At the HSE06 hybrid DFT level, La2TaO4(PO4) (P21) shows a magnetization M of 0.0 Bohr magnetons per atom.

At the r2SCAN meta-GGA level, Mo16N21 (P-62m) shows a magnetization M of 0.0 Bohr magnetons per atom.

As measured, MnAlGe (Cu2Sb type, P4/nmm) has a saturation moment per atom of 0.567 μB. At the r2SCAN meta-GGA level, MnAlGe (P4mm) shows a magnetization M of 0.8 Bohr magnetons per atom.

According to r2SCAN meta-GGA, Sc6Hf3Ge2C6 (C2/m) has a magnetization M of 0.0 Bohr magnetons per atom.